First-principles data

| Formula | Space group | Case | Theory | Remark | Result |
|---|---|---|---|---|---|
| amorphous indium zinc oxide (1:1 In:Zn) with one O replaced by N | - | O site originally coordinated by three Zn (1.97, 1.98, 2.02 Å) and one In (2.21 Å), EF at the CBM, referenced to ½N2 and ½O2 | DD-PBE0 | a learned potential made the glass; not checked against measurements, and a related check on crystals missed; one site in one model | ΔEf (charge +1) 5.57 eV; ΔEf (charge -1) 3.85 eV |
| gaseous WF3Cl2 | - | name: dichlorotrifluorotungsten | ωB97M-V//ωB97X-D3(BJ) | - | W 5d character of the vertically ionized orbital 60 %; Cl 3p character of the vertically ionized orbital 25 %; F 2p character of the vertically ionized orbital 10 %; vacated-MO fraction outside the free atoms' occupied AO shells (vertical ionization) 4 %; r_rms (ionized orbital, vertical ionization) 1.6 angstrom |
| one Cr atom on suspended single-layer 1T-HfSe2 with a closest-spaced pair of V_Se, one per face | - | at its landing site | r2SCAN+rVV10 | this method missed its lab check | atom-to-midplane distance of the sheet 1.71 angstrom |
| the reaction Al(N(CH3)2)3Cl* → Al(N(CH3)2)3* + Cl* on Al-terminated Al3Ti(110) | - | - | r2SCAN+rVV10//rev-vdW-DF2 | this method puts whole depositions too far uphill | reaction energy E_rxn, non-interacting separate adsorbates -0.17 eV |
| V_O with added Cl near the a-SiO2/a-InGaZnO4 interface | - | depth in a-InGaZnO4 = 0.8 Å, relative to interface 1 | r²SCAN | one site in one model; one charge is only metastable; the glass itself may hold the carrier; the same calculation in HSE06 missed its lab check | defect level (+2/+1) above EV of a-InGaZnO4 -0.27 eV |
| CF2 adsorption complex on OH-covered amorphous HfO2, with 6.7 OH groups/nm² | - | coverage 0.84 per nm², reacted: CHF2 (with H from the surface, on Hf and O) | rev-vdW-DF2//r2SCAN+rVV10 | not checked against measurements; one small patch, and a learned potential made the glass; other products may be lower | E_ads for reactive adsorption from the gas phase (negative if exothermic) -2.83 eV |
| decomposition of adsorbed Ti(NH2)I to adsorbed TiI and adsorbed NH2 on N/Ti-terminated TiN(100) | - | - | r2SCAN+rVV10//rev-vdW-DF2 | the same calculation in rev-vdW-DF2 missed its lab check | forward activation barrier from the adsorbed reactant 1.86 eV |
| bare Cu(111) | - | reaction PhSH → SPh* + H* (by S-H scission; PhSH = benzenethiol), 0.88 nm² cell, gas at 10 Pa | transition-state theory on optB88-vdW//r2SCAN+rVV10 | r2SCAN+rVV10 missed its lab check on sticking probabilities | Arrhenius Ea of the reaction from the adsorbed state at 250 °C 0.48 eV; common logarithm of the forward reaction rate coefficient (per second, from the adsorbed state) at 250 °C 8.3; log10 kr (reverse reaction, kr in s⁻¹) at 250 °C 3.4; log10 of the reaction probability per surface collision at 250 °C -0.6 |
| bcc Mo Σ3 (112)[1-10] coherent twin boundary with Zn at the boundary | - | taking the place of molybdenum atoms, 8.22 solute atoms per square nanometre | LAK + Landauer transport | the same calculation in r2SCAN missed its lab check on pure metals' clean boundaries; may not be converged | RA_doped − RA_clean 0.447 fΩ m²; RA product 1.12 fΩ m²; average probability of electron reflection 56.5 %; G/A (Landauer) 0.5026 ×10¹⁵ S/m² |
| α-Al2O3 | R-3c | interstitial Co (Co_i), net magnetization 2 μB (q = +1), 1 μB (q = 0) | HISS | one charge is never the lowest (negative U); a lower electronic state was found; such values missed their lab check | FWHM at 0 K of the luminescence from hole capture by a centre of charge 0 0.74 eV |
| intralayer Se interstitial in free-standing monolayer InSe | - | - | HSE | such values missed their lab check | (2+/+) level relative to the valence band maximum -0.04 eV; (2+/+) level's depth below the conduction band minimum 2.30 eV; CTL (+2/+1) w.r.t. vacuum -6.47 eV; (+/0) level relative to the valence band maximum 0.00 eV; (+/0) level's depth below the conduction band minimum 2.27 eV; CTL (+1/0) w.r.t. vacuum -6.44 eV |
| LiIrAl2 | Fm-3m | - | r2SCAN + Boltzmann transport with electron-phonon scattering | this method missed its lab check on Hall coefficients for a constant mean free path | ordinary low-field Hall coefficient RH at 295 K (negative for electrons) 0.963 ×10⁻¹⁰ m³/C; phonon-limited Hall mobility μH at 295 K 9.9 cm²/(V s) |
| a-InGaZnO4 obtained at a quenching rate of 3 K ps⁻¹ | - | O atom (bonded to 1 In and 2 Ga; 2.08 Å from the defect) at interstitial H (charge -1; as a hydroxyl; nearest metals Ga at 2.4 Å, In at 2.7 Å, Ga at 2.7 Å, In at 2.9 Å and Ga at 3.2 Å) | HSE06 on r2SCAN geometries | such values missed their lab check; a learned potential made the glass; it may ionize in a larger cell; metals trap two of the electrons, and in HSE06 such forms are almost never as stable as charge +1 | ¹⁷O quadrupole coupling constant (C_Q) 4.98 MHz |
| gaseous AlH(OiPr) | - | name: hydrido(isopropoxo)aluminium | ωB97M-V//ωB97X-D3(BJ) | - | cation relaxation energy (E_relaxed − E_neutral geometry) -0.99 eV; E(anion, optimized) − E(anion, neutral geometry) -0.35 eV |
| gas-phase reaction CH3CH(CH3)NCHCHO → CH3C(CH3)NCHCHO + H | - | - | RPBE//PBE0-D3(BJ) | not checked against measurements | reaction enthalpy ΔrH at T = 298 K 284.2 kJ/mol |
| beta-N4Si3 | P63/m | B replacing Si adjacent to P replacing Si (BSi–PSi), charge -1, spin 1/2, about C1 symmetry, nucleus: Si with 4 N at 1.73 to 1.74 Å, 4.89 Å from the atom with the most spin | HSE | this charge is never the stable one | spin density integrated over the atom's Voronoi cell 0.009 electrons; PAW-sphere s spin population of the atom 0.004 electrons; p-orbital spin population in the atom's PAW sphere 0.005 electrons; d-orbital spin population in the atom's PAW sphere 0.001 electrons |
| the gas-phase ligand exchange Ru(CH3)Cp(CO)2 + AlH3 → RuH(CH3)(CO)2 + AlH2Cp | - | - | r2SCAN-D4//ωB97X-D3(BJ) | not checked against measurements | enthalpy change of the reaction at 298 K 130.6 kJ/mol |
| amorphous InGaZnO_x (In/Ga/Zn molar ratio 1/3/2) | - | O atom (bonded to 2 Ga and 1 Zn; 3.86 Å from the defect) at an O vacancy holding one H (charge -1; as H on metal; the missing O was bonded to 1 In and 2 Ga; nearest metals Ga at 1.5 Å, Ga at 1.7 Å, In at 2.7 Å, Zn at 3.1 Å and In at 3.5 Å) | LAK on r2SCAN geometries | such values missed their lab check; a learned potential made the glass; metals trap two of the electrons, and in HSE06 such forms are almost never as stable as charge +1 | ¹⁷O quadrupole coupling constant (C_Q) 4.70 MHz |
| the gas-phase protolysis IrCl3 + CH3OH → Ir(CH3O)Cl2 + HCl | - | - | collision-limit rate theory on ωB97M-V//ωB97X-D3(BJ) | this method missed its lab check on rates; no saddle was found, and the real rate may be far lower; a ground state's spin is unsure; needs a change of spin, so may be far slower; the pair may be trapped as a complex; a second search found a slower path, over a saddle; strong spin-orbit coupling is left out | log₁₀ k∞ at 100 °C (upper limit, singlet PES, k∞ in cm³ molec⁻¹ s⁻¹) -13.2; log₁₀ k∞ at 200 °C (upper limit, singlet PES, k∞ in cm³ molec⁻¹ s⁻¹) -12.7; log₁₀ k∞ at 300 °C (upper limit, singlet PES, k∞ in cm³ molec⁻¹ s⁻¹) -12.3; log₁₀ k∞ at 400 °C (upper limit, singlet PES, k∞ in cm³ molec⁻¹ s⁻¹) -12.1 |
| gas-phase reaction RhCl(cod) → RhCl + cod | - | cod: 1,5-cyclooctadiene | ωB97M-V//PBE0-D3(BJ) | not checked against measurements; unsure, as CCSD(T) disagrees; spin-orbit coupling is treated only roughly | bond dissociation enthalpy, ΔH_298 301.2 kJ/mol; reaction Gibbs energy, ΔrG, at T = 298 K and p = 1 bar 245 kJ/mol; reaction Gibbs energy, ΔrG, at T = 500 K and p = 1 bar 206 kJ/mol; reaction Gibbs energy, ΔrG, at T = 700 K and p = 1 bar 168 kJ/mol |
| gaseous HNiPr2 | - | name: diisopropylamine | r2SCAN-D4//ωB97X-D3(BJ) | this method's mean absolute error is over its lab check's limit | vertical IP 8.15 eV |
| loss of one H atom from adsorbed CH3CHC to the surface, forming CH2CHC* and H*, on Si-terminated TaSi2(10-12) | - | - | optB88-vdW//rev-vdW-DF2 | not checked against measurements; the surface itself rearranges | reaction energy E_rxn, non-interacting separate adsorbates 0.01 eV |
| neutral P atom interacting with a neutral Rb atom in vacuum | - | lowest state identified, spin-unrestricted SCF | scalar-relativistic MP2 | unlike r2SCAN's | number of spin-up minus spin-down electrons with the atoms 2.2 Å apart 0.00 |
| Si-N bond-breaking reaction in wet etching of silicon nitride by aqueous HF plus H3O⁺ (cluster model SiF3-NHSi(OH)3) | - | 3 extra explicit H2O, [preassociated etchant] = 1 M, associative mechanism | r2SCAN-D4/SMD//B3LYP-D4 | this method missed its lab check; the change with temperature is unreliable; ωB97M-V's Si-N barriers are far below those from measured etch rates | log10 of the per-bond transition state theory rate in s⁻¹ at 80 °C with 1 M preformed etchant complex 6.2 |